{"compound": "freestanding Al2O3 thin film with (001) surfaces and 4 cation layers derived from the bulk θ structure (C2/m)", "system": "clean slab, indexed to a 11.8 × 2.9 × 5.6 Å bulk cell", "method": "r²SCAN+rVV10", "remark": "not checked against measurements; it may have no barrier to the lower form; only metastable", "diagonal component of the surface stress tensor along the 2.90 Å cell edge (tension positive) [N/m]": 5.77, "surface stress τ transverse to the 2.90 Å unit-cell edge (τ > 0 tensile) [N/m]": 4.97, "magnitude of the surface shear stress along the 2.90 Å cell edge [N/m]": 0.00}